Simulation summary

formula & symmetry & functional & result & lab value \\
\hline
Sm2ScN3 & P-3m1, #164 & GGA-PBE & crystallographic density D$_{x}$ 7.32 g/cm³; N(E$_{F}$) 0.03 per eV per atom & - \\
LuPdRhSn & F$\bar{4}$3m & r2SCAN meta-GGA & ΔH$_{f}$ -0.85 eV atom⁻¹ & - \\
MoO$_{2}$Cl$_{2}$ (molybdenum dichloride dioxide) & Fmm2 & vdW-DF3-opt2 & ΔH$_{f}$ -1.63 eV atom⁻¹ & MoO2Cl2 (phase not stated): formation enthalpy = -1.487 eV/atom (298 K) \\
MnO$_{4}$Pt & I4$_{1}$md & GGA-PBEsol & total magnetic moment per atom 0.00 μB/atom & - \\
MnSO$_{3}$ (manganese sulfite) & R$\bar{3}$ & r2SCAN+U & ΔH$_{f}$ -1.69 eV atom⁻¹ & - \\
Li8Sb2O9 & C2/m & r2SCAN meta-GGA & crystallographic density D$_{x}$ 4.07 g/cm³; ΔE vs. competing phases 23 meV per atom; cohesion energy 4.29 eV atom⁻¹ & - \\
I$_{3}$LiV & R3c & r2SCAN+rVV10 & largest local moment 2.67 μB; magnetization 0.24 T; energy of the lowest non-ferromagnetic order relative to the ferromagnetic state 4 meV per magnetic atom & - \\
BiFeO3 & P4mm & r2SCAN+rVV10 & theoretical energy gap 1.66 eV & - \\